First-principles data

Calculations on hexagonal CaMnO3 (No. 182) with r2SCAN+U yield a V/N of 12.6 Å^3/atom.
Calculations on monoclinic BaSe3 (No. 7) with r2SCAN+rVV10 yield a ratio of bulk to shear moduli (K/G) of 4.25, a P-wave velocity V_P of 2.74 km s⁻¹, a S-wave velocity V_S of 1.16 km s⁻¹, a mean acoustic wave velocity of 1.31 km s⁻¹, a θ_D of 124 K and a minimum lattice contribution to the thermal conductivity of 0.28 W/m·K.
With r²SCAN, we obtain for tetragonal CaRuPtGe2 (No. 119) a Ca 3d partial density of states at the Fermi level per eV per Ca atom of 0.19, a Ru 4d partial density of states at the Fermi level per eV per Ru atom of 0.49, a Pt 5d partial density of states at the Fermi level per eV per Pt atom of 0.13, a Ge 4s partial density of states at the Fermi level per eV per Ge atom of 0.036 and a Ge 4p partial density of states at the Fermi level per eV per Ge atom of 0.18.
Calculations on orthorhombic LaRhO3 (No. 74) with r²SCAN yield a shortest Rh–O distance of 2.04 angstrom and a shortest La–O distance of 2.36 angstrom.